| Crystal | Symmetry | System | Theory | Remark | Result |
|---|---|---|---|---|---|
| AlGaNP | Pm | +0.75% shear strain between [001] and [100] | r²SCAN | - | elastic strain energy 0.158 meV/atom; shearing stress 0.435 GPa |
| trigonal Se | P3_221 | +1.6% biaxial strain in the (0001) plane, other dimensions held | PBEsol+D3 | - | elastic strain energy 2.894 meV/atom; average in-plane stress (tensile positive) 1.193 GPa |
| Si2CGe | P3m1 | -1% biaxial strain in the (0001) plane | PET-OMat-S (machine-learned potential) | - | elastic strain energy 1.193 meV/atom; average in-plane stress (tensile positive) -0.937 GPa |
| Ruddlesden-Popper Sr2TiO4 | I4/mmm | +1.5% biaxial strain in the (100) plane | GGA-PBEsol | - | elastic strain energy 5.318 meV/atom; average in-plane stress (tensile positive) 4.117 GPa |
| ordered Ge0.25Si0.75O2 | C2 | +0.5% biaxial strain in the (001) plane | GGA-PBE | - | elastic strain energy 0.082 meV/atom; average in-plane stress (tensile positive) 0.313 GPa |
| ordered In0.4Ga0.6As | R3m | -2% biaxial strain in the (0001) plane | GFN1-xTB (tight binding) | - | elastic strain energy 6.459 meV/atom; average in-plane stress (tensile positive) -2.152 GPa |
| FeB2 | Pnma | -2% biaxial strain in the (010) plane | r²SCAN | - | elastic strain energy 13.47 meV/atom; average in-plane stress (tensile positive) -15.57 GPa |
| Hf3N4 | I-43d | +2.4% biaxial strain in the (001) plane, other dimensions held | GGA-PBEsol | doubtful | elastic strain energy 15.95 meV/atom |
| Ge2N2O | Cmc2_1 | +1.6% biaxial strain in the (001) plane | PET-OMat-S (machine-learned potential) | - | elastic strain energy 5.779 meV/atom; average in-plane stress (tensile positive) 3.966 GPa |
| wurtzite InAs | P6_3mc | +1% biaxial strain in the (11-20) plane, other dimensions held | GFN1-xTB (tight binding) | - | elastic strain energy 2.058 meV/atom; average in-plane stress (tensile positive) 1.143 GPa |
| TiPtPd2Si4 | Pm | +4.5% shear strain between [010] and [001] | PET-OMAD-S (machine-learned potential) | - | elastic strain energy 7.017 meV/atom; shearing stress 3.405 GPa |
| NbP | I4_1md | +1.5% biaxial strain in the (100) plane | PET-MAD-S 1.6 (machine-learned potential) | - | elastic strain energy 6.269 meV/atom; average in-plane stress (tensile positive) 4.115 GPa |
| ScInBi2O6 | R3 | +6.75% shear strain between [0001] and [11-20] | r²SCAN | - | elastic strain energy 7.659 meV/atom; shearing stress 2.587 GPa |
| LaNdBi2 | R-3m | +3% biaxial strain in the (0001) plane, other dimensions held | PET-OMat-S (machine-learned potential) | - | elastic strain energy 19.46 meV/atom; average in-plane stress (tensile positive) 2.766 GPa |
| In2TaVO8 | Amm2 | +2.4% uniaxial strain along [010] | MACE-MPA-0 (machine-learned potential) | - | elastic strain energy 3.290 meV/atom; applied uniaxial stress (σ > 0 for tension) 3.045 GPa |
| InTe | - | 2D sheet, +1% biaxial strain in its plane | PET-OMAD-S (machine-learned potential) | - | elastic strain energy 1.297 meV/atom; mean in-plane stress (σxx + σyy)/2 (negative in compression) 0.508 N/m |